Calculated properties

We ran vdW-DF2 on Hf₆CuTe₂ (P6̄2m, #189) and found that its N(E) within ~0.4 eV of EF is 0.592 states/eV per atom.
When Pb substituting for Ge in Cu2GeTe3 (Cm) (1 in 5) is calculated with PBEsol, the N(E) within ~0.4 eV of EF is 0.288 states/eV per atom.
We ran GAM on Al_Mg in Mg₂Sc₂Ir₄B (I4/mmm, #139) (1 of 8 replaced) and found that its N(E) within ~0.4 eV of EF is 0.308 states/eV per atom.
We ran AM05 on a neutral Ag-on-Al antisite in Ag2AlTe3 (Cc) (36-atom cell) and found that its N(E) within ~0.4 eV of EF is 0.522 states/eV per atom.